Computed values

Crystal, Space group, Case, Method, Remark, Result
OSn, No. 29, -, DFT-LDA, -, minimum optical phonon frequency ω_min at the Γ point (imaginary modes negative) 78.80 cm-1
Ga2Ge2In2SeTe5, No. 38, -, HISS, -, cell volume per atom 27.3 Å³/atom
BaCa4La2Ni2Sr, No. 139, -, HISS, -, "near-Fermi-level density of states (DOS, window half-width ≈ 0.4 eV) 0.700 states/eV per atom; ω_max(Γ) of the simulation cell 178.1 cm-1; excess enthalpy over a mechanical mixture of P4/mmm SrCa2LaNi and P4/mmm BaCa2LaNi 2.843 meV atom⁻¹"
SeSn4Te5Zn2, No. 156, -, DFT (PBEsol), -, minimum optical phonon frequency ω_min at the Γ point (imaginary modes negative) -28.82 cm-1
TiNbMoZn, P4mm, -3% uniaxial strain along [001], hybrid DFT (HSE06), -, calculated band gap 0.00 eV
Mg2Cd2S3Se, Cm, -, DFT (r2SCAN), -, total (electronic + ionic) dielectric constant 7.7
Pd6Ag2B, Fm-3m, -, PET-MAD-S 1.6 (machine-learned potential), -, minimum optical phonon frequency ω_min at the Γ point (imaginary modes negative) 83.29 cm-1
BaSrCu2S2F2, P4mm, +3.6% shear strain between [110] and [001], DFT (PBEsol), -, E(ε) − E(0) 2.848 meV atom⁻¹; stress in shear 1.472 GPa
F6Fr3La, No. 87, -, DFT (PBEsol), doubtful: two programs disagree under PBEsol, hole effective mass (harmonic mean over directions) 1.228 m_e
Ag2Br3INa2, No. 123, -, SG4, -, average electron effective mass 0.22 m_e
Mo2Se3Te5W2, No. 6, -, M06-SX, -, calculated minimum vertical band gap 1.328 eV
Pd5Sn7, No. 107, -, DFT (r2SCAN), -, "near-Fermi-level density of states (DOS, window half-width ≈ 0.4 eV) 0.357 states/eV per atom"
HfInTi, No. 129, fixed HfZrIn cell, PBEsol+DMFT, -, largest persistent d-electron local moment in the paramagnet 0.308 μ_B; largest equal-time local magnetic moment of any d shell 1.669 μ_B; quasiparticle mass renormalization 1.185
Al4Ru2ScTi5, No. 107, -, DFT (r2SCAN), -, density ρ 5.204 g/cm3; average nearest-neighbor distance 2.706 Å; lattice constant a 4.501 Å; unit-cell parameter c 18.73 Å; average distance d_avg from Sc to the 14 nearest atoms 2.936 Å; average distance d_avg from Ti to the 14 nearest atoms 2.918 Å
LaPd4Zn, No. 65, -4.5% (100) biaxial strain, HISS, -, "near-Fermi-level density of states (DOS, window half-width ≈ 0.2 eV) 0.232 states/eV per atom; E(ε) − E(0) 50.09 meV atom⁻¹; half-trace of the in-plane stress tensor (compression negative) -9.981 GPa"
Al3FeZr2, No. 166, -, LDA+SOC, -, "near-Fermi-level density of states (DOS, window half-width ≈ 0.4 eV) 1.019 states/eV per atom; maximum spin magnetic moment on a single atom 1.229 μ_B; maximum absolute site-resolved orbital moment m_orb 0.058 μ_B"